Simulation summary

Formula  Space group  Method  Result
Ba2SrZr2HfO9  P-3m1  DFT (r2SCAN)  mean atomic volume 14.5 Å^3/atom
TiSnN2H2  P4mm  DFT-PBEsol  lowest zone-centre optic mode frequency (negative when imaginary) -596.5 cm-1